First-principles data

Crystal	Symmetry	System	Theory	Remark	Energy measured from that of the P3m1 ordering with an unlike-pair fraction of 25% [meV/atom]
In4TeSeS2	P3m1	P3m1 order with 12% unlike pairs	LDA	doubtful: it includes the strain energy of another functional's geometry	-0.641
trigonal indium gallium nitride InGaN2	P3m1, no. 156	P3m1 ordering, 12% unlike pairs	PBEsol+D3(BJ)	doubtful: it includes the strain energy of another functional's geometry	-0.172
trigonal HfSSe	P-3m1, no. 164	P-3m1 ordering, 12% unlike pairs	PET-MAD-S 1.6+D3(BJ) (machine-learned potential)	-	-0.348
HgZnSe2	P3m1	P3m1 order with 12% unlike pairs	PET-MAD-S 1.6 (machine-learned potential)	-	-1.598
hexagonal GeSiC2	P63mc, no. 186	-	LAK	doubtful: it includes the strain energy of another functional's geometry	-7.738
trigonal SnSiC2	P3m1, no. 156	P3m1 ordering, 12% unlike pairs	GGA-PBE	doubtful: it includes the strain energy of another functional's geometry	6.788
trigonal indium gallium phosphide InGaP2	P3m1, no. 156	P3m1 ordering, 50% unlike pairs	PBE+D3	doubtful: it includes the strain energy of another functional's geometry	-22.06
trigonal gallium aluminum nitride GaAlN2	P3m1, no. 156	P3m1 ordering, 38% unlike pairs	GGA-PBE	-	0.593
trigonal NbSiC2	P3m1, no. 156	P3m1 ordering, 12% unlike pairs	GGA-PBE	doubtful: it includes the strain energy of another functional's geometry	-45.31
trigonal TaSiC2	P3m1, no. 156	P3m1 ordering, 12% unlike pairs	RPBE	doubtful: it includes the strain energy of another functional's geometry	-44.56
TiSiC2	P3m1	P3m1 order with 12% unlike pairs	GGA-PBEsol	doubtful: it includes the strain energy of another functional's geometry	-29.61
trigonal Ga2NP	P3m1, no. 156	P3m1 ordering, 38% unlike pairs	GGA-PBEsol	doubtful: it includes the strain energy of another functional's geometry	9.861
hexagonal HfSiC2	P63mc, no. 186	P3m1 ordering, 50% unlike pairs	optB88-vdW	-	60.94
trigonal Zn2STe	P3m1, no. 156	P3m1 ordering, 12% unlike pairs	GGA-PBE	-	-1.065
trigonal In2PAs	P3m1, no. 156	P3m1 ordering, 38% unlike pairs	GGA-PBEsol	-	0.077
trigonal Ti4S5Se3	P3m1, no. 156	P3m1 ordering, 10% unlike pairs	r²SCAN	doubtful: it includes the strain energy of another functional's geometry	-0.266
trigonal In4Te2SeS	P3m1, no. 156	P3m1 ordering, 0% unlike pairs	PET-OMAD-S+D3(BJ) (machine-learned potential)	-	-1.012
trigonal Ga4Te2SeS	P3m1, no. 156	P3m1 ordering, 12% unlike pairs	LDA	-	0.132
MgZnO2	P3m1	P3m1 order with 12% unlike pairs	MACE-MPA-0+D3(BJ) (machine-learned potential)	-	0.052
In2PSb	P3m1	P3m1 order with 38% unlike pairs	r²SCAN	-	1.334